At the RPBE//rev-vdW-DF2 level, the reaction Cu(P(CH3)3)(acac)(g) + 7/4 O2(g) → Cu(s) + CH3C(O)CHCO(g) + P(CH3)3(g) + CO2(g) + 3/2 H2O(g) (acac: acetylacetonate) (remark: this method missed its lab check, putting depositions too far uphill) shows a ΔEel for the reaction of -5.89 eV, a ΔG_rxn (200 °C, each gas at 1 bar) of -7.24 eV, a ΔG_rxn (300 °C, each gas at 1 bar) of -7.50 eV and a ΔG_rxn (400 °C, each gas at 1 bar) of -7.76 eV. At the r2SCAN+rVV10 level, the etch step CH2F2(g) → CH2F (on 1 O and 1 Sn) + F (on 1 Sn) (CH2F2 breaking its C-F bond) on clean rutile-type SnO2(110) (1.29 nm² cell) (remark: sensitive to the slab's thickness) shows a zero-point energy correction to the barrier relative to the adsorbed reactant of -0.04 eV, a transition-state ZPVE relative to that of the separated reactants of 0.01 eV, a change in zero-point energy upon adsorption, before reaction of 0.05 eV and a zero-point vibrational energy (ZPVE) contribution to the reaction energy from isolated reactants to product of 0.03 eV. According to LAK on r2SCAN geometries, an In atom (bonded to 5 O; 3.83 Å from the defect) at an O vacancy (charge +2; the missing O was bonded to 1 Ga and 3 Zn; nearest metals Zn at 1.7 Å, Zn at 2.4 Å, Ga at 2.4 Å, Zn at 3.0 Å and Ga at 3.3 Å) in amorphous InGaZnO_x (In/Ga/Zn molar ratio 1/1/2) (remark: such values missed their lab check, which had only other elements; a learned potential made the glass; includes a lasting rearrangement of the glass) has a ¹¹⁵In C_Q of 301 MHz. At the HSE06 on r2SCAN geometries level, a Ga atom (bonded to 4 O; 3.04 Å from the defect) at interstitial H (charge -1; as H on metal; nearest metals Ga at 1.5 Å, Ga at 2.8 Å, Ga at 3.0 Å, Ga at 3.3 Å and In at 3.4 Å) in indium gallium oxide (amorphous, 1 In per 2 Ga) (remark: such values missed their lab check; a learned potential made the glass; usually not the lowest form at this charge; the sign means little, as η is near 1) shows a gallium-71 quadrupolar coupling C_Q of 20.8 MHz. At the TASK on r2SCAN geometries level, C-doped BP (F-43m, 6.25% of P sites substituted, 2.7×10²¹ cm⁻³) (periodic array of neutral dopants, at the undoped r2SCAN lattice, no spin-orbit coupling) (remark: not checked against measurements) shows a computed Eg (undoped host) of 1.481 eV. According to DFT-HSE06, W on the Si site near the interface of SiO2 on Si3N4 (1.2 Å into the amorphous SiO2 from interface 2, at a site bonded to 1 N + 3 O) (remark: one site in one model) has a net spin magnetic moment in charge state 0 of 2 μB, a d_min of the W atom (bond to N, q = 0) of 1.900 Å, a partial charge of the tungsten atom from intrinsic atomic orbitals, charge state 0 of 1.55 e and a largest local magnetic moment by Hirshfeld analysis, on W, charge state 0 of 1.58 μB. At the transition-state theory on RPBE with PBEsol's prefactor level, Sb/Zr(0001) (single adatom) (remark: the same calculation in r2SCAN+rVV10 missed its lab check on barriers; the program warned about an electronic state; the slab's magnetism may be an artefact; only a scale, as the barrier is under 3 kT) shows a site-to-site jump frequency per path along the easiest direction at 25 °C of 1.4e+11 s⁻¹, a site-to-site jump frequency per path along the easiest direction at 100 °C of 2.6e+11 s⁻¹, a site-to-site jump frequency per path along the easiest direction at 250 °C of 5e+11 s⁻¹ and a site-to-site jump frequency per path along the easiest direction at 400 °C of 7.1e+11 s⁻¹. At the RPBE//rev-vdW-DF2 level, the reaction NH3* + Cl* → NH2* + HCl* on Si/Ti-terminated C54-TiSi2(131) (axes a < b < c) (remark: freeing the products takes more than this barrier; a reactant or product has no intact minimum) shows an activation barrier with respect to the separately adsorbed reactants of 2.35 eV. According to LAK on r2SCAN geometries, a Zn atom (bonded to 5 O; 3.03 Å from the defect) at an O vacancy with one H 3.7 Å away (charge -1; as H on metal; the missing O was bonded to 2 In and 2 Zn; the metals nearest to the vacant site are Zn at 1.8 Å, In at 2.0 Å, Zn at 2.3 Å, In at 2.7 Å and In at 3.4 Å) in amorphous InGaZnO_x (In/Ga/Zn molar ratio 5/1/6) (remark: such values missed their lab check; a learned potential made the glass; it may ionize in a larger cell; metals trap two of the electrons, and in HSE06 such forms are almost never as stable as charge +1) has a ⁶⁷Zn NMR quadrupolar coupling parameter C_Q of 18.6 MHz. At the PBEsol ΔSCF on r2SCAN geometries level, phosphorus replacing tellurium paired with interstitial hydrogen in zincblende CdTe (charge 0, atom: Te with 4 Cd at 2.77 to 2.87 Å, 3.9 Å from the defect) (remark: such values missed their lab check, which had only other elements) shows a Te 3d core-electron binding energy shift (ΔCEBE) relative to the pristine lattice of 0.13 eV. According to r2SCAN+rVV10, a W atom (in C10H24N3W; bonded to 3 N, and to 2 O of the surface) of the adsorbed product of the step O-H* + W(NtBu)2(NMe2)2 → O-W(NtBu)2(NMe2)* + HNMe2 on hydroxylated m-HfO2(-111) slab with 2.3 singly coordinated and 2.3 bridge-bonded OH groups per nm² of surface (coverage 0.76 per nm²) (remark: the product may have lower forms) has a shortest W–N bond length of 1.75 Å, a maximum bond distance r_max(W–N) of 2.08 Å, a shortest W–O bond length to the surface of 1.86 Å, a W-O bond length to surface (max) of 2.18 Å and a vertical offset Δz from the highest non-H atom of the pre-adsorption surface of 0.8 Å. According to DFT-r2SCAN, chlorine replacing selenium paired with interstitial hydrogen in zincblende ZnSe (charge 0, C2v symmetry, atom: the defect's H, with 2 Zn as neighbours) has a Zn–H–Zn valence angle of 165 degrees.